Calculated properties

With transition-state theory on rev-vdW-DF2//r2SCAN+rVV10, we obtain for tetrakis(ethylmethylamido)hafnium adsorbed on a full inhibitor layer of aniline (bound by aniline → C6H6N* + ½ H2; 1.9 per nm²) on clean Ru(0001) (surface cell area 1.57 nm²) (remark: not checked against measurements; with estimated vibrations) an Arrhenius parameter E_a of molecular desorption at 250 °C of 0.90 eV, a base-10 logarithm of the rate constant for desorption of the intact molecule in s⁻¹ at 150 °C of 9.8 and a base-10 logarithm of the rate constant for desorption of the intact molecule in s⁻¹ at 250 °C of 11.8.
With transition-state theory on optB88-vdW//r2SCAN+rVV10, we obtain for the reaction Ru(dmbd)(CO)3 → Ru(CO)3* + dmbd* (Ru(dmbd)(CO)3 = tricarbonyl(2,3-dimethylbutadiene)ruthenium) at a full inhibitor layer of aniline (bound by aniline → C6H6N* + ½ H2; 4.5 per nm²) on clean (100)-oriented TiN surface (cell footprint 1.78 nm², gas pressure set to 10 Pa) (remark: not checked against measurements; from a constrained structure, not a true saddle; its electronic state is in doubt; the inhibitors move aside, over an unknown barrier; with estimated vibrations) a decadic logarithm of the rate coefficient in s⁻¹ for reaction out of the adsorbed state at 250 °C of -46.1.